First-principles data

Within DFT (PBEsol), S substituting for Si at the coincidence interface of B20 CoSi(001) with bcc Ta(110) (one solute atom per 1.15 nm², matched at 6:15 surface cells, rotated by 1°, Ta strained by 2.7% and -3.2%) (remark: the same calculation in r2SCAN missed its lab check; an idealized interface, with no sites tried inside the Ta; the interface was relaxed in a higher electronic state; the conductor would break within itself first) is found to have a Rice-Wang change in the work of separation per solute atom (negative if embrittling) (solute on the Ta fracture surface) of -1.29 eV. hcp Ru (20$\bar{2}$1)[1$\bar{2}$10] symmetric tilt grain boundary containing Pd (1 solute atom per 0.72 nm²) was studied in DFT (PBEsol) (remark: only its sign in r2SCAN was checked against measurements), where its Rice-Wang change in the work of separation per solute atom (negative if embrittling) (solute left where the cleavage finds it) equals -0.52 eV. Rh (fcc) sigma-7 (321)[$\bar{1}$11] symmetric tilt grain boundary with Zn solute (1 solute atom per 0.81 nm²) was studied in r2SCAN meta-GGA (remark: only its sign was checked against measurements; the host has moments that may be an artifact), where its Rice-Wang change in the work of separation per solute atom (negative if embrittling) (solute at its most stable site on either fracture surface) equals -0.77 eV and its change in the work of separation per area (solute at its most stable site on either fracture surface) equals -0.15 J/m². Within RPBE, interstitial N at the metastable form of the coincidence interface of C54 TiSi2(001) with N-terminated wurtzite AlN(000-1) (one solute atom in 0.79 nm², cells matched 4:9 at the surfaces, in-plane twist 0.1°, AlN strains 2.5% and 1.9%, abc setting ordered shortest to longest) (remark: the same calculation in r2SCAN missed its lab check; an idealized interface, with no sites tried inside the AlN; the clean interface may be only metastable; the fracture surfaces are metastable; the conductor would break within itself first) is found to have a Rice-Wang change in the work of separation per solute atom (negative if embrittling) (solute on the TiSi2 fracture surface) of -0.12 eV.